Computed values

## monoclinic Rb₂TiI₄F₂ in C2/m
r²SCAN+rVV10 results
electron band mass: 2.50 m_e

## monoclinic RbKCrS₃ in C2/c
r²SCAN+rVV10 results
electron band mass: 1.90 m_e

## Cr2O5 in P-1
r²SCAN+U+rVV10 results
electron band mass: 6.20 m_e

## AgCoF4 in P21/c
r²SCAN+U results
electron band mass: 5.70 m_e